triclinic Ti4Al2O11 (P-1, No. 2) was studied in rVV10 (remark: doubtful), where its mean electron mass equals 2.85 electron masses. K2Au2Se3S (Amm2) was studied in PBEsol, where its mean electron mass equals 0.68 electron masses.